Y3BiO6 (Cmc21) was studied in r²SCAN, where its hole eff. mass (c direction) equals 1.0 m₀, its hole effective mass along b equals 2.6 m₀ and its hole effective mass along the a axis equals 4.0 m₀.

Within r²SCAN, Rb2CoH5 (P4/mmm) is found to have a valence-band hole effective mass within the ab plane of 36 m₀ and a hole eff. mass (c direction) of 13 m₀.

Within r²SCAN, Li2MgHfSe4 (P2/m) is found to have a hole effective mass along b of 0.47 m₀, a m* of holes at 2° from the a-axis of 0.76 m₀ and a m* of holes at 2° from the normal to (001) of 2.7 m₀.

Within r²SCAN+rVV10, KH2S4 (P1) is found to have a hole mass m_h at 11 degrees from [110] of 1.2 m₀, a hole mass m_h at 14 degrees from [1−10] of 4.9 m₀ and an effective hole mass along the ab-plane normal of 22 m₀.

Li2PuCl8 (C2/m) was studied in r²SCAN+rVV10, where its hole eff. mass (11° from c) equals 1.8 m₀ and its hole effective mass at 11° from the normal to the bc plane equals 15 m₀.

Tl3TiSb3S8 (R-3m) was studied in r²SCAN+rVV10, where its valence-band hole effective mass within the ab plane equals 0.33 m₀ and its hole eff. mass (c direction) equals 0.62 m₀.

Within r²SCAN+U, Sr2CoMoO6 (P-1) is found to have a m* of holes at 8° from the a-axis of 2.5 m₀, a hole eff. mass (29° from c) of 7.1 m₀ and a hole effective mass at 20° from the normal to the ac plane of 14 m₀.

ordered In0.5Al0.5Sb (R3m) was studied in r²SCAN+rVV10, where its valence-band hole effective mass within the ab plane equals 0.23 m₀ and its hole eff. mass (c direction) equals 0.96 m₀.

Within r²SCAN, Ca3SeF3 (R-3) is found to have a valence-band hole effective mass within the ab plane of 3.9 m₀ and a hole eff. mass (c direction) of 12 m₀.

Within r²SCAN, K2CdZn2O4 (C2/m) is found to have a hole effective mass along b of 0.68 m₀.

Within r²SCAN+rVV10, Ba2SrNpS6 (P21/c) is found to have a hole effective mass along b of 3.2 m₀, a hole effective mass at 11° from the normal to the bc plane of 10 m₀ and a hole eff. mass (11° from c) of 23 m₀.

RbLiZnCl4 (P21/m) was studied in r²SCAN+rVV10, where its hole effective mass along b equals 0.69 m₀ and its hole effective mass along the a axis equals 14 m₀.

Within r²SCAN+rVV10, Tl2AgPaTe4 (P2/m) is found to have a hole effective mass along b of 0.38 m₀, an effective mass of holes in the [101] direction of 0.47 m₀ and a hole mass m_h at 9 degrees from [10−1] of 0.95 m₀.

C8H8O3 (Cc) was studied in r²SCAN+rVV10, where its hole mass m_h at 25 degrees from [101] equals 5.6 m₀, its hole effective mass along b equals 7.3 m₀ and its hole mass m_h at 27 degrees from [10−1] equals 22 m₀.

NaTlV2Cl8 (R-3) was studied in r²SCAN+U+rVV10, where its valence-band hole effective mass within the ab plane equals 13 m₀ and its hole eff. mass (c direction) equals 12 m₀.

C14H12F12I2N2 (P-1) was studied in r²SCAN+rVV10, where its hole effective mass along b equals 3.3 m₀.

Within r²SCAN+rVV10, Tl2NpGeS4 (P2/m) is found to have a hole mass m_h at 17 degrees from [101] of 0.36 m₀, a hole effective mass along b of 0.45 m₀ and a hole mass m_h at 11 degrees from [10−1] of 1.3 m₀.

Within r²SCAN, KCoNpN3 (P-1) is found to have a hole effective mass at 4° from the normal to the bc plane of 0.37 m₀ and a hole mass m_h at 4 degrees from [01−1] of 4.5 m₀.

Within r²SCAN+rVV10, struvite-type TlMgAsO4·6H2O is found to have a hole eff. mass (c direction) of 5.7 m₀, a hole effective mass along the a axis of 9.4 m₀ and a hole effective mass along b of 31 m₀.

Within r²SCAN+U, Cr2ReO6 (P42/mnm) is found to have a valence-band hole effective mass within the ab plane of 1.7 m₀ and a hole eff. mass (c direction) of 2.3 m₀.

Sr2CeSnO6 (P21/c) was studied in r²SCAN, where its effective hole mass along the ab-plane normal equals 2.2 m₀, its hole effective mass along b equals 3.9 m₀ and its hole effective mass along the a axis equals 4.4 m₀.

Within r²SCAN, HgGeF6 (R-3) is found to have a valence-band hole effective mass within the ab plane of 5.3 m₀ and a hole eff. mass (c direction) of 6.4 m₀.

Within r²SCAN+U+rVV10, CrI2Cl (C2/m) is found to have a hole mass m_h at 3 degrees from [101] of 0.72 m₀, a hole effective mass along b of 0.98 m₀ and a hole mass m_h at 4 degrees from [10−1] of 6.7 m₀.

K4ZnBi2 (C2221) was studied in r²SCAN+rVV10, where its hole eff. mass (c direction) equals 0.97 m₀, its hole effective mass along b equals 2.7 m₀ and its hole effective mass along the a axis equals 5.4 m₀.